Simulation summary

amorphous phase of In-Ga-Zn-O with 2:3:1 cation stoichiometry, In atom (neighbours O at 2.08, 2.09, 2.14 and 2.31 Å; H at 2.07 Å; nearest metal Ga at 2.95 Å; 1.93 Å from the defect) at an O vacancy holding one H (charge 0; as H on metal; the missing O was bonded to 1 In and 2 Ga; nearest metals Ga at 1.9 Å, In at 1.9 Å, Ga at 2.1 Å, Ga at 3.1 Å and Ga at 3.6 Å) by r²SCAN (remark: not checked against measurements; a learned potential made the glass; this method's Ga and In couplings were 30 to 70% too small in two measured radicals; the isotropic part lacks core polarization; this form is never the stable one in HSE06) => isotropic ¹¹⁵In HFCC 1349 MHz, ¹¹⁵In hyperfine coupling tensor principal component (smallest in magnitude) 1311 MHz, A_mid(¹¹⁵In) (hyperfine principal value of intermediate magnitude) 1316 MHz, A_max(¹¹⁵In) (hyperfine principal value of largest magnitude) 1418 MHz
p(2×2)-O/Ir(111) (0.25 ML, fcc hollow), Cl atom (in CH3AlCl; bonded to Al) of reacted AlMe2Cl (split into CH3AlCl (on Ir and O) and CH3 (on O)), θ = 0.98 nm⁻² by r2SCAN+rVV10 (remark: other products may be lower) => chlorine–aluminum bond length 2.11 Å, height along the surface normal, measured from the adsorbate-free slab's topmost heavy atom 2.6 Å
clean Rh(111), reaction NMe2* → MeN=CH2* + H* (ligand's decomposition on a metal; following HNMe2 → NMe2* + H), A = 0.99 nm² per surface cell by r2SCAN+rVV10 (remark: r2SCAN+rVV10's magnetism here may be an artefact) => zero-point correction to the activation barrier -0.12 eV, zero-point correction to ΔE_rxn -0.12 eV
hexagonal lanthanum oxide (P-3m1, #164), Y_{La}, M_tot = 0 μ_B at q = 0, M_tot = 1 μ_B at q = -1 by r2SCAN + one-dimensional multiphonon theory with HSE06 coupling (remark: one charge would lose its carrier to a band; from an extrapolated curve; such values missed their lab check badly, and real capture can be far faster) => direct nonradiative multiphonon electron capture cross section at T = 300 K, initial charge state 0 2.5e-18 cm²
interface in the body-centred cubic Mo(110)/Os₂Al₃-type Ru₂Al₃(110) stack, stacking from bottom to top, 13:3 coincidence cell, strain ≤ 2.3%, close-packed rows rotated by 1° from one crystal to the next by r²SCAN (remark: an idealized interface) => bottom Mo net Bader charge per unit interface area -0.3 e/nm², net Bader charge per area of the upper Ru₂Al₃ 0.3 e/nm²
amorphous Al2O3 with 7.2 OH per nm², reaction O-[C10H23Si]* + MoCl5 → O-MoCl4* + [C10H23Si]Cl at a full inhibitor layer of (dimethylamino)dimethyl(octyl)silane (bound by SiMe2(nOct)(NMe2) + H* → SiC10H23* + C2H7N; 2.7 per nm²), less one molecule per cell,, 1.11 nm² cell by r2SCAN+rVV10 (remark: not checked against measurements; an unconfirmed saddle; energies may be too low, as the slab itself rearranged; one patch of a glass that a learned potential made; the slab has a lower form) => saddle-point energy relative to the isolated reactants 0.15 eV, activation energy from the adsorbed state 1.01 eV
the reaction CCC* → C2* + C* on Co/Si-terminated CoSi(100) by RPBE//rev-vdW-DF2 (remark: not checked against measurements; the surface itself rearranges) => reaction energy for separately adsorbed reactants and products 0.76 eV
HfSiO4 (I41/amd), P on Si's site, charge 0, spin 1/2, about C2 symmetry, nucleus: Hf with 8 O at 2.11 to 2.30 Å, 3.01 Å from the atom with the most spin, mean of 2 alike by HSE (remark: this charge is never the stable one) => spin-up minus spin-down electron count in the atom's Voronoi cell 0.006 electrons, d-projected spin magnetization within the atom's PAW sphere 0.006 electrons
lone copper adatom at a close-packed step on Cu(100) whose edge has nickel in every second site by GGA-PBEsol (remark: the same calculation in r2SCAN+rVV10 missed its lab check on barriers; the added element's arrangement is assumed) => hopping activation energy on the upper side of the step, on the terrace 0.633 eV, migration barrier along the step bottom, by hopping 0.396 eV, descent saddle-point energy for the hop mechanism, relative to the upper-edge adsorption site 0.813 eV, ΔEES for the hopping mechanism, ETS(descent) − ETS(terrace) 0.087 eV, exchange barrier for interlayer transport down the step, measured from the upper-edge site 0.673 eV, step-edge (Ehrlich–Schwoebel) barrier for interlayer exchange, descent saddle minus terrace saddle -0.053 eV
elementary step MoF₆* → MoF₅* + F* on H-covered Mo(110) with 10.7 preadsorbed H atoms per nm², in-plane cell area 1.12 nm² by RPBE//rev-vdW-DF2 (remark: the barrier may be too low, as DFT didn't follow the whole path; no saddle was found on the path; it binds differently on the clean surface; the clean surface's value is doubtful; the top lies below the separated reactants or products) => difference in the proposed energy profile's maximum, precovered minus clean surface, with the gas phase as energy zero 0.48 eV
dissociative electron capture by gaseous C₂HF₃ to form the CF₂⁻ anion and neutral CHF, parent molecule: trifluoroethylene by B2GP-PLYP-D3(BJ)//ωB97X-D3(BJ) (remark: not checked against measurements) => thermochemical onset at 0 K 4.47 eV
Co on the Al site at the Σ3 (112)[1-10] symmetric tilt grain boundary of CsCl-type NiAl, solute concentration per unit boundary area: 2.49 nm⁻² by PBEsol + Landauer transport (remark: the same calculation in r2SCAN missed its lab check on pure metals' clean boundaries; the functionals differ widely on the added resistance; what a magnetic solute adds depends strongly on the functional; may not be converged) => impurity-induced excess boundary resistance (resistance × area) 0.197 fΩ m², AR 0.478 fΩ m², mean electron reflection probability 33.4 %, area-normalized Landauer conductance 0.6992 ×10¹⁵ S/m²
L12 ScIr₃ (Pm-3m, #221) by RPBE (remark: not checked against measurements) => areal ballistic conductance for transport normal to the (001) plane 1.18 ×10¹⁵ S/m², areal ballistic conductance for transport normal to the (110) plane 1.18 ×10¹⁵ S/m², areal ballistic conductance for transport normal to the (111) plane 1.18 ×10¹⁵ S/m², direction-averaged specific Sharvin conductance 1.18 ×10¹⁵ S/m²
the gas-phase ion-pair formation e⁻ + CrF2 → CrF⁺ + F⁻ + e⁻ by ωB97M-V//ωB97X-D3(BJ) (remark: not checked against measurements) => thermochemical onset at 0 K 9.78 eV
gas-phase dissociation GeMeF3⁻ → GeF3 + CH3⁻ by ωB97M-V//ωB97X-D3(BJ) (remark: not checked against measurements) => ΔE_diss(0 K) 4.04 eV
a-InGaZnO₄ (cooling rate 270 K/ps), O atom (bonded to 1 In and 2 Ga; 2.63 Å from the defect) at an O vacancy holding one H (charge +1; as H on metal; the missing O was bonded to 2 In and 1 Zn; nearest metals Zn at 1.9 Å, In at 2.1 Å, In at 2.3 Å, Ga at 3.2 Å and Ga at 3.3 Å) by r²SCAN (remark: not checked against measurements; a learned potential made the glass; without the cell's charged background, about 0.2 eV higher per unit of positive charge; with the core hole its sign may differ) => initial-state oxygen 1s core-electron binding energy minus its mean value in the film without defects 0.25 eV, change in the atom's initial-state O 1s binding energy on introducing the defect 0.28 eV